PBE predicts that In3AlSc2N6 (space group Cm, #8) (remark: doubtful: it includes the strain energy of another functional's geometry) has an energy of mixing from ScInN2 and AlInN2 in the R3m structure of 0.961 meV/atom.